Simulation summary

| Crystal | System | Theory | Remark | C_Q(⁷¹Ga) [MHz] | η (EFG) |
|---|---|---|---|---|---|
| amorphous gallium zinc oxide with an atomic Ga:Zn ratio of 1:1 | Ga atom (with a share of the trapped electrons; neighbours O at 1.83, 1.90 and 1.91 Å; nearest metal Ga at 2.43 Å; 1.72 Å from the defect) at an O vacancy (charge 0; the missing O was bonded to 2 Ga and 1 Zn; nearest metals Ga at 1.2 Å, Ga at 1.7 Å, Zn at 2.7 Å, Ga at 3.1 Å and Zn at 3.3 Å) | DFT (r2SCAN) | such values missed their lab check; a learned potential made the glass | 17.4 | 0.83 |
| amorphous indium gallium oxide with an atomic In:Ga ratio of 1:2 | Ga atom (bonded to 5 O; 3.97 Å from the defect) at an O vacancy (charge +2; the missing O was bonded to 3 Ga; nearest metals Ga at 1.8 Å, Ga at 2.1 Å, Ga at 2.8 Å, In at 3.1 Å and Ga at 3.5 Å) | DFT (r2SCAN) | such values missed their lab check; a learned potential made the glass | -24.3 | 0.53 |
| amorphous form of Ga2O3 | Ga atom (bonded to 5 O; 3.99 Å from the defect) at an O vacancy (charge 0; the missing O was bonded to 3 Ga; nearest metals Ga at 1.4 Å, Ga at 1.5 Å, Ga at 2.3 Å, Ga at 3.3 Å and Ga at 3.3 Å) | DFT (r2SCAN) | such values missed their lab check; a learned potential made the glass | -13.7 | 0.80 |
| amorphous gallium zinc oxide with an atomic Ga:Zn ratio of 5:1 | Ga atom (neighbours O at 1.79, 1.79, 1.88 and 1.95 Å; nearest metal Ga at 2.62 Å; 2.44 Å from the defect) at an O vacancy (charge +2; the missing O was bonded to 2 Ga and 1 Zn; nearest metals Zn at 2.1 Å, Ga at 2.4 Å, Ga at 2.6 Å, Ga at 2.9 Å and Ga at 3.2 Å) | LAK on r2SCAN geometries | such values missed their lab check; a learned potential made the glass | 31.0 | 0.51 |